gaseous TaO(OH)2⁺ (singlet, cation of: dihydroxooxotantalum) was studied in ωB97X-D3(BJ), where its min. Ta-O distance (centre to ligand) equals 1.685 Å, its longest center-to-ligand Ta–O distance equals 1.843 Å, its smallest O–Ta–O bond angle equals 108 deg and its widest angle at tantalum between two Ta–O bonds equals 109 deg.